DFT results

Within r2SCAN+rVV10, Sc2NCl2 (P-3m1) is found to have a density of 3.40 g/cm3, an energy above the lowest-energy combination of other phases of -42 meV atom⁻¹, an atomization energy per atom of 5.51 eV atom⁻¹ and a total DOS at the Fermi energy of 0.28 per eV per atom.

Within DFT (r2SCAN), Ba3Si2O4Te3 (R3m) is found to have a density of 4.94 g/cm3, an energy above the lowest-energy combination of other phases of 150 meV atom⁻¹ and an atomization energy per atom of 5.22 eV atom⁻¹.

Ba2ZnH2 (I4/mmm) was studied in r2SCAN+rVV10, where its density equals 4.30 g/cm3, its energy above the lowest-energy combination of other phases equals 88 meV atom⁻¹, its atomization energy per atom equals 2.54 eV atom⁻¹ and its total DOS at the Fermi energy equals 0.43 per eV per atom.

Within r2SCAN+rVV10, ThCI (C2/m) is found to have a density of 7.69 g/cm3, an atomization energy per atom of 6.20 eV atom⁻¹ and a total DOS at the Fermi energy of 0.27 per eV per atom.

Within r2SCAN+rVV10, Li2Si7O15 (Aem2) is found to have a density of 2.46 g/cm3, an energy above the lowest-energy combination of other phases of 19 meV atom⁻¹ and an atomization energy per atom of 6.28 eV atom⁻¹.

BaAgCuS2 (P3m1) was studied in DFT (r2SCAN), where its density equals 5.53 g/cm3 and its atomization energy per atom equals 3.93 eV atom⁻¹.

Within DFT (r2SCAN), Li7Mg4N5 (R3m) is found to have a density of 2.18 g/cm3, an energy above the lowest-energy combination of other phases of 21 meV atom⁻¹ and an atomization energy per atom of 3.29 eV atom⁻¹.

NaNbTeS (P2_1/m) was studied in DFT (r2SCAN), where its density equals 5.21 g/cm3, its atomization energy per atom equals 4.27 eV atom⁻¹ and its total DOS at the Fermi energy equals 0.217 per eV per atom.

Within DFT (r2SCAN), YPt3Ge (P4mm) is found to have a density of 13.21 g/cm3 and a total DOS at the Fermi energy of 0.39 per eV per atom.

NaGaOSe (P6_3/m) was studied in r2SCAN+rVV10, where its density equals 3.01 g/cm3, its energy above the lowest-energy combination of other phases equals 30 meV atom⁻¹ and its atomization energy per atom equals 3.96 eV atom⁻¹.

Within r2SCAN+rVV10, LiSrN (P4_2/mmc) is found to have a density of 3.37 g/cm3, an energy above the lowest-energy combination of other phases of -16 meV atom⁻¹ and an atomization energy per atom of 3.43 eV atom⁻¹.

Within r2SCAN+rVV10, RaGa2H (P3m1) is found to have a density of 6.69 g/cm3, an energy above the lowest-energy combination of other phases of 77 meV atom⁻¹, an atomization energy per atom of 2.93 eV atom⁻¹ and a total DOS at the Fermi energy of 0.06 per eV per atom.

ICl2F (P6_122) was studied in rev-vdW-DF2, where its density equals 3.27 g/cm3 and its energy above the lowest-energy combination of other phases equals 63 meV atom⁻¹.

β-Zn2P2O7 (C2/m) was studied in DFT (r2SCAN), where its density equals 4.28 g/cm3, its energy above the lowest-energy combination of other phases equals 10 meV atom⁻¹ and its atomization energy per atom equals 4.87 eV atom⁻¹. When Zn2P2O7 (α, C2/c) is measured, the density is 4.1 g/cm³ (directly measured density).

PdP4S5 (Pbca) was studied in r2SCAN+rVV10, where its density equals 2.61 g/cm3, its energy above the lowest-energy combination of other phases equals 44 meV atom⁻¹ and its atomization energy per atom equals 3.66 eV atom⁻¹.

Within DFT (r2SCAN), Ba3CaTi4O12 (P4mm) is found to have a density of 5.47 g/cm3 and an atomization energy per atom of 6.45 eV atom⁻¹.

Mo2CoGa2B2 (Cmmm) was studied in DFT (r2SCAN), where its density equals 8.57 g/cm3, its energy above the lowest-energy combination of other phases equals 120 meV atom⁻¹, its atomization energy per atom equals 5.13 eV atom⁻¹ and its total DOS at the Fermi energy equals 0.37 per eV per atom.

KTlCl (Cmcm) was studied in r2SCAN+rVV10, where its density equals 4.94 g/cm3, its energy above the lowest-energy combination of other phases equals 101 meV atom⁻¹, its atomization energy per atom equals 2.95 eV atom⁻¹ and its total DOS at the Fermi energy equals 0.25 per eV per atom.

Within r2SCAN+rVV10, testibiopalladite (PdSbTe) is found to have a density of 8.31 g/cm3, an energy above the lowest-energy combination of other phases of -33 meV atom⁻¹, an atomization energy per atom of 3.63 eV atom⁻¹ and a total DOS at the Fermi energy of 0.44 per eV per atom.

Within DFT (LDA), ZnMoO4 (P2/c) is found to have a density of 5.97 g/cm3. In experiments on ZnMoO4 (P-1), the density is 4.34 g/cm³.

LaRhGeSi (Cmcm) was studied in DFT (r2SCAN), where its density equals 7.09 g/cm3, its energy above the lowest-energy combination of other phases equals 82 meV atom⁻¹, its atomization energy per atom equals 5.40 eV atom⁻¹ and its total DOS at the Fermi energy equals 0.47 per eV per atom.

Within DFT (PBE), TlAs (R-3m) is found to have a density of 8.42 g/cm3, an energy above the lowest-energy combination of other phases of 21 meV atom⁻¹, an atomization energy per atom of 2.47 eV atom⁻¹ and a total DOS at the Fermi energy of 0.48 per eV per atom.

Ta3Be2 (P4/mbm) was studied in DFT (PBE), where its density equals 13.11 g/cm3, its energy above the lowest-energy combination of other phases equals -4 meV atom⁻¹, its atomization energy per atom equals 6.55 eV atom⁻¹ and its total DOS at the Fermi energy equals 0.77 per eV per atom. Experimentally, it has a density of 13.27 g/cm³ (X-ray density).

ScFeGa5 (P4/mmm) was studied in DFT (r2SCAN), where its density equals 6.58 g/cm3, its energy above the lowest-energy combination of other phases equals -12 meV atom⁻¹, its atomization energy per atom equals 3.63 eV atom⁻¹ and its total DOS at the Fermi energy equals 0.26 per eV per atom.